| Crystal | Symmetry | Theory | Remark | ΔH_mix relative to BaIrO₂ (Cmcm) and BaIrS₂ (Cmcm) [meV/atom] |
|---|---|---|---|---|
| BaIrSO | P21/m | HISS | doubtful: it includes the strain energy of another functional's geometry | 68.73 |